Simulation summary

At the r2SCAN meta-GGA level, hexagonal ordered Ni4Ga0.5Al0.5 (space group No. 194) shows a mean atomic volume of 10.9 A^3/atom. According to r2SCAN meta-GGA, θ-tantalum mononitride (space group No. 187) has a density of 15.03 g/cm3, a cohesive energy Ec of 7.67 eV atom⁻¹ and a DOS at the Fermi level of 0.027 per eV per atom. In experiments on TaN (hexagonal), the density is 14.34 g/cm³ (X-ray). In experiments on TaN (hexagonal, P-62m), the cohesive energy is 7.8 eV per atom (atomization enthalpy at 298 K, thermochemical cycle). At the r2SCAN meta-GGA level, the (107) facet of tetragonal Be2CuPt4 (space group No. 139) shows a workfunction of 5.31 eV. At the HSE06 hybrid DFT level, tetragonal ordered In0.625Ga0.25Al0.125As (space group No. 81) shows a bandgap calculated with spin–orbit coupling (SOC) of 0.71 eV, a density of 5.30 g/cm3 and an energy above the convex hull of competing phases of 11 meV atom⁻¹.